Within GGA-PBEsol, Pb2BiTaO6 (Amm2) (+0.5% biaxial strain in the (001) plane) is found to have a hole effective mass (harmonic mean over directions) of 0.586 m₀, a strain energy of 0.304 meV atom⁻¹ and an average in-plane normal stress (+ tensile, − compressive) of 0.632 GPa.